Calculated properties

When orthorhombic MgTi$_{4}$N$_{5}$ (space group No. 71) is calculated with r2SCAN, the superconducting gap variation across the Fermi surface (r2SCAN, SOC-corrected where applicable) is 59 %, the clean-limit London penetration depth (r2SCAN, with any spin-orbit correction) is 50 nm, the ξ$_{0}$ (clean limit, r2SCAN + any SOC correction) is 54 nm, the λ$_{ep}$⟨(ħω)²⟩ in r²SCAN, including any correction for spin–orbit coupling is 1155 meV² and the α²F-weighted log-average phonon energy from r2SCAN, including any correction for SOC is 31.8 meV. We ran r2SCAN on cubic TiCu$_{5}$ (space group No. 216) and found that its superconducting gap variation across the Fermi surface (r2SCAN, SOC-corrected where applicable) is 36 %, its clean-limit London penetration depth (r2SCAN, with any spin-orbit correction) is 71 nm, its ξ$_{0}$ (clean limit, r2SCAN + any SOC correction) is 29 nm, its λ$_{ep}$⟨(ħω)²⟩ in r²SCAN, including any correction for spin–orbit coupling is 266 meV² and its α²F-weighted log-average phonon energy from r2SCAN, including any correction for SOC is 15.6 meV. We ran r2SCAN on Ga4Se3S2 (space group C2/m) and found that its superconducting gap variation across the Fermi surface (r2SCAN, SOC-corrected where applicable) is 37 %, its clean-limit London penetration depth (r2SCAN, with any spin-orbit correction) is 63 nm, its ξ$_{0}$ (clean limit, r2SCAN + any SOC correction) is 367 nm, its λ$_{ep}$⟨(ħω)²⟩ in r²SCAN, including any correction for spin–orbit coupling is 146 meV² and its α²F-weighted log-average phonon energy from r2SCAN, including any correction for SOC is 11.4 meV. When In3Se2S2 (space group C2/m) is calculated with r2SCAN, the superconducting gap variation across the Fermi surface (r2SCAN, SOC-corrected where applicable) is 52 %, the clean-limit London penetration depth (r2SCAN, with any spin-orbit correction) is 75 nm, the ξ$_{0}$ (clean limit, r2SCAN + any SOC correction) is 228 nm, the λ$_{ep}$⟨(ħω)²⟩ in r²SCAN, including any correction for spin–orbit coupling is 150 meV² and the α²F-weighted log-average phonon energy from r2SCAN, including any correction for SOC is 11.9 meV. When monoclinic AsTeSe$_{4}$ (space group No. 12) is calculated with Eliashberg theory (on r2SCAN's linear response, with PBEsol's spin-orbit correction), the superconducting gap variation across the Fermi surface (r2SCAN, SOC-corrected where applicable) is 72 %, the clean-limit London penetration depth (r2SCAN, with any spin-orbit correction) is 84 nm, the ξ$_{0}$ (clean limit, r2SCAN + any SOC correction) is 284 nm, the λ$_{ep}$⟨(ħω)²⟩ in r²SCAN, including any correction for spin–orbit coupling is 81 meV² and the α²F-weighted log-average phonon energy from r2SCAN, including any correction for SOC is 9.3 meV.